- C1 Zn2 [Pnnm, #58], point defect Li_Zn, 1 of 16 replaced: DFT-PBEsol a-axis lattice constant 4.758 Å, cell length b 4.759 Å, lattice parameter c 3.242 Å, average bond length at the dopant site (3 nearest neighbors) 2.193 Å, relative change in volume per atom -0.172 %